1. α-quartz SiO2(0001) with 9.7 F per nm², etch step (*O)SiF3 + CH3F(g) → *OCH3 + SiF4(g) (CH3F breaking the last Si-O back bond; once the site has reacted with 1 HF), 1.44 nm² cell: r2SCAN+rVV10 (remark: one edge is a state of the slab's back; other bonds change too) calculated gap between the highest occupied and lowest unoccupied levels of the thin slab, surface states included, after the step and loss of any gaseous product 6.16 eV